ZrTiH2 (Pmmm), neutral Zr-on-Ti antisite, 32-atom cell; rev-vdW-DF2; N(E) within ~0.4 eV of EF 0.596 states/eV per atom
Pt2Si (I4/mmm, #139); DFT-PBE; N(E) within ~0.4 eV of EF 0.282 states/eV per atom
Pd5InP (P4/mmm, #123), substitutional arsenic impurity at the phosphorus site (AsP), As doping level: 16.7%; DFT-r2SCAN; N(E) within ~0.4 eV of EF 0.200 states/eV per atom
Li2RhPtGa4 (R-3m, #166); r²SCAN+rVV10; N(E) within ~0.4 eV of EF 0.307 states/eV per atom
TaNbC2 (P1, #1), substitutional titanium impurity at the niobium site (TiNb) (site 2 of 3), 1/6 substitution; DFT-PBEsol; N(E) within ~0.4 eV of EF 0.333 states/eV per atom
TiMo3N4 (P-6m2, #187); DFT-PBEsol; N(E) within ~0.4 eV of EF 0.432 states/eV per atom
δ′-Ti2N (I4_1/amd, #141), substitutional carbon impurity at the nitrogen site (CN), C doping level: 10%; DFT-PBEsol; N(E) within ~0.4 eV of EF 0.478 states/eV per atom
PtCoCu2Al4 (Pmm2, #25); revPBE; N(E) within ~0.4 eV of EF 0.358 states/eV per atom